First-principles data

r2SCAN predicts that Tc replacing Al in sapphire (aluminum oxide) (M_tot = 3 μ_B at q = +1, M_tot = 2 μ_B at q = 0) (remark: such barriers missed their lab check, and real ones can be far lower) has a Marcus barrier for electron capture in charge state +1 of 1.83 eV, a ΔE_b for hole capture, q = 0 (classical, from potential energy curves along the configuration coordinate) of 1.47 eV and a Marcus hole-capture barrier, q = 0 of 1.39 eV.
DD-PBE0 on HSE06 geometries gives F replacing O neighboring Mg replacing Hf in m-hafnia (charge 0, spin 1/2, on the O site with 3 Hf at a mean 2.08 Å, about C1 symmetry, nucleus: Hf with 7 O at 2.03 to 2.22 Å, 2.17 Å from the atom with the most spin) (remark: this charge is never the stable one; the isotropic part lacks core polarization) an isotropic component of the ¹⁷⁷Hf hyperfine tensor of -18.7 MHz and a ¹⁷⁷Hf dipolar HFC A_dip (A∥ = A_iso + 2A_dip) of -0.80 MHz.
rev-vdW-DF2 gives the CH3CH2I* → C2H5* + I* step on an Ru(0001) slab with 3.1 Me-amd per nm² already adsorbed (1.59 nm² cell, Me-amd: N,N'-dimethylacetamidinate) (remark: not checked against measurements) a reaction energy with each species adsorbed separately of -1.26 eV.
r2SCAN gives an O atom (bonded to 2 In and 1 Zn; 3.17 Å from the defect) at an O vacancy (charge 0; the missing O was bonded to 1 In, 1 Ga and 2 Zn; nearest metals Ga at 1.5 Å, Zn at 1.7 Å, Zn at 2.1 Å, In at 2.4 Å and Zn at 3.4 Å) in amorphous InGaZnO_x (In/Ga/Zn molar ratio 4/2/3) (remark: not checked against measurements; a learned potential made the glass; with the core hole its sign may differ) an O 1s BE shift (initial state only) vs. mean O BE of the defect-free film of -0.47 eV and an O 1s BE shift (initial state only, same atom, defective minus pristine) of -0.12 eV.
TASK predicts that a Si vacancy near the interface of SiO2 on 4H-SiC(1-100) (1.0 Å into the 4H-SiC from interface 1, at a site bonded to 3 C + 1 O) (remark: one site in one model; one charge is only metastable; the defect moves or rebonds away from this site; includes a wider rearrangement of the stack; its rebonding leaves an atom further out short of a bond; not converged with the cell's size; the same calculation in HSE06 missed its lab check) has a (-1/-2) charge transition level above the VBM of 4H-SiC of 3.68 eV.
r²SCAN+rVV10//rev-vdW-DF2 predicts that CF2C(O)CHC(CF3)O adsorbed on the Al/Cu-terminated (101) surface of θ-CuAl2 (remark: the same calculation in rev-vdW-DF2 missed its lab check) has an E_f (vs. H2O(g), CH4(g), HF(g), H2(g)) of 8.59 eV.
HSE06 gives Hf replacing Si neighboring Mg replacing Si in beta-silicon nitride (M_tot = 1 μ_B at q = -1, M_tot = 0 μ_B at q = -2) (remark: such barriers missed their lab check, and real ones can be far lower) a Marcus hole-capture barrier, q = -2 of 0.17 eV.
r²SCAN on r²SCAN+rVV10 geometries gives a Co atom (bonded to 7 C, and to Zr of the surface) of intact adsorbed CoCp(CO)2 on bare, unpassivated (-111) surface of the monoclinic polymorph of ZrO2 (coverage 0.75 × 10¹⁴ cm⁻²) (remark: less sure, as electrons probably drifted into a level that the hole pulls down) a q_Bader(Co) with the core hole (hole charge included) of 0.41 e and a core-hole-induced increase in the adsorbate's Bader electron count (overestimates CT) of 0.26.
optB88-vdW//rev-vdW-DF2 predicts that NH2NH adsorbed on Ir(111) precovered with 1.9 (EtCp) per nm² (1.61 nm² cell) (remark: the same calculation in rev-vdW-DF2 missed its lab check on clean surfaces) has a formation energy referenced to gas-phase NH3 and H2 of 0.89 eV.
r2SCAN predicts that Pb replacing Ga in zinc-blende gallium(III) phosphide (remark: this charge state isn't settled) has a Bader charge of the Pb atom in charge state +1 of 0.75 e and a Bader charge of the Pb atom in charge state -1 of 0.63 e.
RPBE//r²SCAN+rVV10 predicts that a neutral P atom on N's site in clean AlN(0001)-(2×2) surface with Al adatoms (1.00 nm² surface cell) (remark: r2SCAN+rVV10 missed its lab check; includes a rearrangement of the surface) has a segregation energy from the sixth atomic layer to the fourth atomic layer (negative if favourable) of -0.60 eV.
HSE06 gives C substituting for O near the a-HfO2/a-InGaZn4O7 interface (0.2 Å into the a-HfO2 from interface 1) (remark: one site in one model; shallow levels aren't counted; includes a wider rearrangement of the stack; its depth differs with its charge) a stable defect charge at E_F − E_V = 0, with E_V that of a-InGaZn4O7 of 6 e and a stable charge state at the CBM of amorphous InGaZn4O7 of 4 e.
DD-r²SCAN predicts that W replacing In in zinc-blende indium(III) phosphide [F-43m] (global-minimum configuration found for each charge state) has a triply degenerate eigenvalue of the elastic dipole tensor (q = +1, E_F = E_v, > 0 for dilatation of the crystal) of -3.2 eV.
HSE06 predicts that a nitrogen dangling bond with three Ga neighbours plus an added F atom, near the interface of SiO2 grown on the polar faces of GaN (SiO2/GaN interface 2, nitrogen-polar (000-1) orientation of the GaN, 1.1 Å into the GaN) (remark: one site in one model; the passivant doesn't stay bonded at the defect; the defect moves or rebonds away from this site) has a total spin magnetization in charge state -2 of 0.00 μB, a shortest bond length of the F atom, to Si, charge state -2 of 1.833 angstrom and an IAO partial charge on F (charge state -2) of -0.50 e.
PBEsol on r²SCAN geometries predicts that Na replacing Al in AlTi2C [P6_3/mmc] (remark: not checked against measurements; a structure wasn't relaxed in its final electronic state) has a Na impurity formation energy, referenced to bulk Na and bulk Al of 2.85 eV.
r²SCAN with half a core hole gives an O atom (neighbours Ga at 1.89 Å (which has 4 O), Zn at 2.02 Å (4 O), In at 2.27 Å (6 O), In at 2.35 Å (6 O)) in amorphous In-Ga-Zn oxide (In:Ga:Zn = 2:1:1) (defect-free, quenched sample 6, 1 eV broadening, energy scale calibrated to ZnO's measured peak) (remark: such values missed their lab check; a learned potential made the glass) an O K-edge onset energy (σ = 0.25 Mb) of 531.78 eV, an O K-edge absorption centroid position in the 528–548 eV window of 538.73 eV, a X-ray absorption peak energy E_p (O K edge, 1st of 2 peaks) of 534.2 eV and an O K-edge photoabsorption peak location (no. 2 of 2) of 539.0 eV.